At the DFT-PBEsol level, cubic CaFeH$_{3}$ [Pm-3m] (remark: without LO-TO splitting) shows a highest phonon wavenumber at q = 0 (without LO–TO splitting) of 1454 cm⁻¹. According to DFT-r2SCAN, InGaSe2 [P4/mmm] has a cell volume per atom of 23.0 A^3/atom. At the PBE0@PBE level, Ge5SiN8 [I-4] (+2.4% biaxial strain in the (001) plane, other dimensions held) shows a theoretical minimum direct band gap of 3.937 eV. According to Stillinger-Weber (force field), trigonal CdHgZn$_{2}$S$_{4}$ [P3m1] has a single-crystal elastic constant C44 of 26.28 GPa, a Voigt-Reuss-Hill Poisson ratio ν$_{VRH}$ of 0.326, a polycrystalline longitudinal elastic wave velocity v$_{l}$ of 4.861 km s⁻¹, an aggregate shear-wave velocity V$_{S}$ of 2.472 km s⁻¹ and a Debye temperature from elastic constants of 293.3 K. At the PBE+D3 level, otavite (CdCO$_{3}$) (-1.2% (10-10) biaxial strain) shows a ΔE vs. the undeformed cell of 1.316 meV per atom and a mean in-plane stress (negative in compression) of -1.498 GPa. At the DFT-r2SCAN level, orthorhombic MgCo$_{2}$O$_{4}$ [Pmmn] (ε$_{biax}$ = -3.6% in the (100) plane, all other strains zero) shows a ΔE vs. the undeformed cell of 35.83 meV per atom and a mean in-plane stress (negative in compression) of -18.21 GPa. At the DFT (LDA) level, RuNi2Si6 [P-3m1] (+2.4% biaxial strain in the (0001) plane) shows a N(E) within ~0.2 eV of E$_{F}$ of 0.288 states/eV per atom. At the DFT-PBEsol level, rhombohedral In$_{4}$PAs$_{3}$ [R3m] shows a cell volume per atom of 27.5 A^3/atom. According to mBJ, rhombohedral LiTaO$_{3}$ [R-3c] has a harmonic mean of the directional hole effective masses of 2.215 m₀. At the DFT-PBE level, orthorhombic Co [Cmcm] shows a total magnetic moment per atom of 1.62 μB per atom. In the lab, Co (phase not stated) shows a saturation moment per atom of 1.72 μB (saturation moment). According to MACE-MPA-0 (machine-learned potential), WC-type ZrS has a bulk modulus of 194 GPa. At the SevenNet-0 (machine-learned potential) level, rhombohedral CuSbS$_{2}$ [R-3m] shows a lowest zone-centre optic mode frequency (negative when imaginary) of -119.2 cm⁻¹. At the MACE-MPA-0+D3(BJ) (machine-learned potential) level, monoclinic HfZrTi$_{2}$O$_{8}$ [Pm] (ε$_{biax}$ = +2% in the (001) plane, all other strains zero) shows a ΔE vs. the undeformed cell of 13.72 meV per atom and a mean in-plane stress (negative in compression) of 8.905 GPa. At the PBE+U level, orthorhombic GdLuO$_{3}$ [Pnma] shows a theoretical E$_{g}$ sampled on the k-grid (possibly larger than the full-zone gap, set to 0 when less than 0.1 eV) of 4.49 eV. At the vdW-DF-cx level, orthorhombic Ti$_{2}$NbN$_{3}$ [Fmmm] shows a N(E) within ~0.4 eV of E$_{F}$ of 0.426 states/eV per atom. According to DFT-PBEsol, a 2D slab of SnPtS$_{4}$ has an EA of 4.89 eV. According to r2SCAN+D3(BJ)-ATM, WTiO4 [Imm2] (+2.4% biaxial strain in the (001) plane) has a N(E) within ~0.2 eV of E$_{F}$ of 0.284 states/eV per atom. At the DFT-PBE level, hexagonal SiO$_{2}$ [P6$_{4}$22] (+1.5% (0001) biaxial strain) (remark: doubtful) shows a harmonic mean of the directional hole effective masses of 2.520 m₀. According to HSE06@PBE, a 2D slab of WMoS$_{4}$ (under an in-plane biaxial strain of +2%) has a theoretical minimum direct band gap of 2.022 eV. At the DFT-PBE level, cubic Hf$_{3}$InN$_{4}$ [Pm-3m] shows a lowest zone-centre optic mode frequency (negative when imaginary) of 117.3 cm⁻¹. According to optB88-vdW, rhombohedral Ti$_{2}$Pt$_{2}$GeSi [R3m] (+1% (11-20) biaxial strain) (remark: doubtful) has an electron effective mass of 0.53 m₀. According to DFT-PBEsol, orthorhombic CdMnZnS$_{3}$ [Imm2] (remark: not the ground state) has a harmonic mean of the directional hole effective masses of 0.327 m₀ and a max. atomic spin moment m$_{s}$ of 4.236 μ_B. At the DFT-PBEsol level, InGaAlP3 [Imm2] shows a cell volume per atom of 21.9 A^3/atom. At the PW91 level, hexagonal Cd$_{3}$Y$_{2}$Al$_{3}$ [P-6m2] (using the Cd$_{3}$Y$_{2}$In$_{3}$ cell parameters) shows a N(E) within ~0.2 eV of E$_{F}$ of 0.599 states/eV per atom. According to WC, orthorhombic SrHfO$_{3}$ [Imma] (ε$_{biax}$ = +3% in the (001) plane, all other strains zero) has a theoretical band-gap energy of 3.78 eV. When unstrained SrHfO3 (cubic perovskite, Pm-3m) is measured, the band gap is 6.1 eV. At the AM05 level, tetragonal Ga$_{3}$N$_{2}$As [I-4m2] shows a N(E) within ~0.2 eV of E$_{F}$ of 0.089 states/eV per atom. At the rVV10 level, monoclinic CoCl$_{2}$ [C2/m] shows a max. atomic spin moment m$_{s}$ of 2.475 μ_B. Measurements on CoCl2 (rhombohedral, R-3m) find an ordered moment of 3.1 μB (for Co, neutron diffraction). At the PET-OMAD-S (machine-learned potential) level, trigonal Sn$_{2}$ZnSe$_{3}$ [P-3m1] shows an arithmetic mean of the Voigt and Reuss shear moduli of 20.07 GPa, a polycrystalline Young's modulus (Hill) of 53.93 GPa, a single-crystal elastic constant C11 of 73.42 GPa, a single-crystal elastic constant C12 of 44.24 GPa, a single-crystal elastic constant C13 of 47.48 GPa and a single-crystal elastic constant C33 of 99.00 GPa. At the PBE+SOC level, monoclinic Ga$_{4}$Te$_{2}$SeS [Pm] shows a theoretical band-gap energy of 0.76 eV. At the DFT-PBE level, cubic CaNi$_{2}$Se$_{4}$ [Fd-3m] shows a calculated density of 4.941 g/cm^3, an average nearest-neighbor distance ⟨d$_{NN}$⟩ of 2.532 Å, a lattice constant a of 10.84 Å and a ⟨d$_{NN}$⟩ (Ni site, 6-fold coordination) of 2.495 Å. At the PET-MAD-S 1.6 (machine-learned potential) level, LaB6 [Pm-3m] (-3% biaxial strain in the (111) plane, other dimensions held) shows a ΔE vs. the undeformed cell of 18.26 meV per atom and a mean in-plane stress (negative in compression) of -10.07 GPa. According to DFT-r2SCAN, cubic K$_{2}$AgFeF$_{6}$ [Fm-3m] (remark: not the ground state) has a total magnetic moment per atom of 0.50 μB per atom.